Calculated properties

compound, case, theory, remark, result
pristine GaAs(110), "N atom (in C6H18N3Ti; bonded to 2 C and Ti; one of 2 alike) of the adsorbed product of the step Ti(NMe2)4 → Ti(NMe2)3* + NMe2*, coverage 0.74 per nm²", r²SCAN ΔSCF on r²SCAN+rVV10 geometries, not checked against measurements; the product may have lower forms, initial-state part of the N 1s shift (relative to N bonded to 2 C and Ti in gaseous Ti(NMe2)4) 2.19 eV
Al2SiO5 on GaN(0001), N atom (bonded to 1 Si at 1.79 Å and 3 Ga at 1.98 to 2.03 Å; bonded to the added Si; 1.5 Å into the GaN from the interface at the Ga face (0001) of GaN) at a Ga dangling bond (backed by three N) with Si in place of the Ga (charge +1; spin moment 1 μB; 1.0 Å into the GaN from the interface at the Ga face (0001) of GaN) in a stack, PBEsol ΔSCF on HSE06 geometries, atoms' shifts narrowly missed their lab check; one small model of the interface, initial-state part of the N 1s shift (relative to the mean line inside the GaN without the defect) 0.98 eV; final-state (screening) part of the N 1s shift (relative to the mean line inside the GaN without the defect) 0.06 eV
clean NiSi(010) slab (Miller indices referred to the Pnma cell with b shortest), "N atom (bonded to 2 C and Ta; N-C 1.45 to 1.46 Å, N-Ta 2.05 Å) of intact adsorbed Ta(NMe2)5, coverage 0.44 per nm²", r²SCAN ΔSCF on r²SCAN+rVV10 geometries, "not checked against measurements; the thin slab distorts; the surface is metastable, as it has a lower form; at best metastable, as a reacted form is lower", "initial-state part of the N 1s shift (relative to N bonded to 2 C and Ta in gaseous Ta(NMe2)5, a mean over 5 such atoms, after adding the adsorbate-free surface's work function) 2.38 eV"
SiO2 on Si3N4, N atom (bonded to 3 Si at 1.70 to 1.76 Å; 2.9 Å from the defect's centre; 6.2 Å into the amorphous Si3N4 from the other interface) at an N vacancy (charge 0; spin moment 1 μB; 6.2 Å into the amorphous Si3N4 from the interface) in a stack, PBEsol ΔSCF on HSE06 geometries, atoms' shifts narrowly missed their lab check; one small model of the interface, initial-state part of the N 1s shift (relative to the same atom without the defect) -0.27 eV; final-state (screening) part of the N 1s shift (relative to the same atom without the defect) -0.05 eV